transition-state theory on optB88-vdW//r²SCAN+rVV10 (no better than guessing on published processes) run on bare Cu(111) versus amorphous SiO2 with 4.1 OH per nm², initial uptake of methoxo(methyl)bis(methylcyclopentadienyl)hafnium after the inhibitor butylphosphonic acid (100 Pa; a layer with a one-molecule gap in each cell wherever it stays), precursor at 10 Pa (remark: r2SCAN+rVV10 missed its lab check on sticking probabilities; first steps on ideal surfaces, not a film's selectivity; one patch of a glass that a learned potential made; the reference surface relaxed to a lower form; the slab has a lower form; this approach missed its lab check on selectivity; uptake on Cu(111) may be too low; uptake on SiO2 is rough) finished: log10 of the uptake rate on Cu(111) over that on SiO2 (150 °C) = -24.2, log10 of the uptake rate on Cu(111) over that on SiO2 (250 °C) = -19.5, log10 of the uptake rate on Cu(111) over that on SiO2 (350 °C) = -16.3